Calculated properties

When a substitutional Bi impurity at the Sb site in AgSbO$_{3}$ (silver antimonate) (space group C2/m) (1 in 6) is calculated with r²SCAN, the substitution energy is 2.48 eV.
We ran HISS on the (11-20) surface of Zr$_{2}$Ni$_{3}$Sn$_{2}$ (space group R3m) (6.5 Å film) and found that its density of states within about 0.2 eV of the Fermi level is 0.496 states/eV per atom.